PCl3 adsorbed on the hydroxylated anatase TiO2 (001) surface (4.7 terminal OH nm⁻²), coverage 0.78 × 10¹⁴ cm⁻², molecular state by r²SCAN+rVV10 (remark: the real surface's reconstruction is left out) => slab deformation energy 0.01 eV, adsorbate distortion energy 0.01 eV, interaction term of the adsorption energy, with adsorbate and surface in their deformed geometries -0.56 eV, dispersion component of the adsorption energy from the nonlocal correlation functional -0.30 eV, change in zero-point energy upon adsorption 0.02 eV, maximum harmonic frequency of the adsorbate 504 1/cm
SiO2 (amorphous, free surface OH: 1.4 nm⁻²), etch step (*O)2SiF2 + HF(g) + HF(g) → (*O)SiF3 + *OH + HF(g) (HF breaking the Si-O back bond, with a second HF as the proton's relay; once the site has reacted with 1 HF), at the Si atom initially bonded to two F (1.58, 1.58 Å) and two O (1.59, 1.60 Å), 1.60 Å bond cleaved, 1.45 nm² surface cell by HSE06-D3(BJ)//r²SCAN+rVV10 (remark: one patch of a glass that a learned potential made; one site of one small amorphous model; the surface is metastable, as it has a lower form) => calculated band gap of the thin slab before the reaction step, including surface states 7.01 eV, vacuum-referenced highest occupied eigenvalue of the slab prior to the step -9.08 eV, pre-reaction lowest unoccupied energy level of the slab with respect to vacuum -2.07 eV, calculated gap between the highest occupied and lowest unoccupied levels of the thin slab at the TS, including surface states 6.97 eV, calculated post-step slab gap (thin slab, incl. surface states, free of gaseous products) 7.09 eV, slab HOMO energy vs. vacuum after reaction, with any gas-phase product removed -9.08 eV
ZnGaInO4 in P2/m, monoclinic, N-N pair (N_O–N_O), cation-ordered structure, lowest-energy configuration for each charge state by DD-r²SCAN (remark: the pair may not be bound; not checked against measurements) => relaxation volume (charge state -2, electron reservoir at the VBM) 2.5 Å3, trace of the relaxation volume tensor for q = -2, EF at the CBM -4.9 Å3, strain derivative of the defect formation energy, dE_f/dε, for biaxial tension in the (001) plane, q = -2, EF at the VBM -155 meV/%, strain derivative of the defect formation energy under uniaxial tension along [100], charge state -2, Fermi level at the VBM -42 meV/%
F-covered amorphous HfO2 (6.7 F atoms/nm²), reaction HfCl2* + F* + HCl(g) → HfCl3* + HF(g) at a top Hf atom (originally bonded to 5 F and 1 O), 1.19 nm² slab cell by rev-vdW-DF2//r²SCAN+rVV10 (remark: not checked against measurements; a state may be metastable; one patch of a glass that a learned potential made; the surface is metastable, as it has a lower form) => reaction energy of ligand uptake 0.26 eV
formation of N2* and O* from N2O* on the Ru(0001) slab with EtCp preadsorbed at a surface density of 1.9 nm⁻², slab cell with a surface area of 1.59 nm² by harmonic transition-state theory on r²SCAN+rVV10//rev-vdW-DF2 (remark: the same calculation in rev-vdW-DF2 missed its lab check on clean surfaces' barriers; the barrier may be too high, as the path starts above the reactants' lowest state; the saddle has no imaginary mode on a rigid slab; the saddle is mainly another motion than the bond's breaking) => log10 of the forward rate coefficient in s⁻¹ at 200 °C 6.3, log10 of the forward rate coefficient in s⁻¹ at 300 °C 7.5, log10 of the forward rate coefficient in s⁻¹ at 400 °C 8.4, log10 of the reverse rate coefficient in s⁻¹ per surface site at 300 °C, for unit coverages of the reacting species -15.7, log10 of the probability of reaction per impinging gas molecule at 300 °C, provided the layer does not block it 0.0
electron-induced dipolar dissociation of gaseous RhOBr into Br⁻ and RhO⁺ by B2GP-PLYP-D3(BJ)//ωB97X-D3(BJ) (remark: not checked against measurements) => thermodynamic threshold energy at 0 K 8.28 eV
4H-SiC, La atom occupying a Si lattice site (La_Si), 4H, Si(k) site, q = -1, defect concentration 1×10²⁰ cm⁻³, free-carrier scattering neglected by HSE06 (partly with r²SCAN force constants) + T-matrix and Boltzmann transport (remark: the same calculation in r2SCAN missed its lab check on dopants that give free carriers; the defect's scattering is probably a little low; from a small supercell, whose images affect the defect strongly) => κL (⊥ c, 300 K) 137 W/(m·K), lattice thermal conductivity along the c axis at 300 K 121 W/(m·K)
wurtzite CdSe, Y atom occupying a Cd lattice site (Y_Cd), Δμi = 0 for all elements, relative to the elemental phases by rev-vdW-DF2 with HSE06 band edges (remark: not checked against measurements) => defect formation enthalpy with the Fermi energy at midgap -2.74 eV, stable charge state q at midgap EF 1 e
SiO2/4H-SiC stack with (0001) and (000-1) interfaces, Si atom (bonded to 1 O at 1.66 Å and 4 C at 1.87 to 2.01 Å; bonded to the added C; 0.3 Å into the 4H-SiC from the interface at the C face (000-1) of 4H-SiC) at interstitial C (charge -1; spin moment 1 μB; 2.2 Å into the 4H-SiC from the interface at the C face (000-1) of 4H-SiC) in a stack by PBEsol ΔSCF on HSE06 geometries (remark: atoms' shifts narrowly missed their lab check; one small model of the interface; the mean of any spin-split line; the frozen core made Si's shifts 12% too large in test molecules) => ΔBE(Si 2p) vs. the interior average of defect-free 4H-SiC -0.27 eV
Mo in Im-3m, cubic, freestanding (100) thin film (t = 0.63 nm), 4-layer slab by RPBE on rescaled r²SCAN geometries (remark: functionals differ widely on its moments) => DOS at EF 1.50 states/(eV atom)
α-Al2O3, O-O pair (O_i–O_i), charge -1, spin 1/2, about C1 symmetry, nucleus: O with 3 Al at 1.80 to 1.86 Å, 2.19 Å from the atom with the most spin by HSE06 hybrid DFT (remark: this charge is never the stable one) => atomic p spin population ρp (PAW sphere) 0.045 electrons
the gas-phase dissociation SeOF4 → SeOF3 + F by PBE0-D3(BJ)//ωB97X-D3(BJ) (remark: not checked against measurements) => bond dissociation energy (BDE) at 0 K 2.88 eV
gaseous YCl3(SMe2) by PBE0-D3(BJ) => molecular dipole moment 4.99 D, ε_HOMO -8.56 eV, calculated HOMO-LUMO energy gap 7.25 eV, zero point energy 211.3 kJ/mol, entropy at 298 K and standard pressure 476 J/(mol K), harmonic frequency of the mode with the highest IR intensity 368 1/cm
a free-standing (001) film of 6 cation layers cut from polar orthorhombic (Pca21) Hf0.5Zr0.5O2, polar axis c, Hf and Zr in alternate planes, with 4 H2O taken up on each face per 26 Å² cell, faces named by its polarization as cut by r²SCAN+rVV10 (remark: not checked against measurements; the film left that phase as it relaxed, and what it became depends on the search; some molecules are loosely bound and turn easily; sensitive to the arrangement of H) => ΔE_vac (P+ surface minus P− surface) 0.01 eV
gas-phase reaction Al(N(CH3)2)2(CH3O) → AlH(N(CH3)2)2 + HCHO by r²SCAN+rVV10//PBE0-D3(BJ) (remark: the same calculation in ωB97M-V missed its lab check on main-group barriers; the saddle lies below the separated products) => ΔH‡ at 298 K for one step 198.8 kJ/mol
Si, Sn-N pair (Sn_Si–N_i), most stable geometry for each charge state by HSE06 hybrid DFT => defect level E(0/-1) − Ev, hydrostatic strain with ΔV/V₀ = -1.5% 1.013 eV, defect level E(0/-1) − Ev, hydrostatic strain with ΔV/V₀ = +1.5% 1.066 eV, ε(0/-1) − E_VBM at -2% (001) biaxial strain, lowest-energy orientation 0.875 eV, defect level E(0/-1) − Ev in the most stable orientation, uniaxially stressed along [110] to -1% strain 0.957 eV, defect level E(0/-1) − Ev in the most stable orientation, uniaxially stressed along [110] to +1% strain 0.987 eV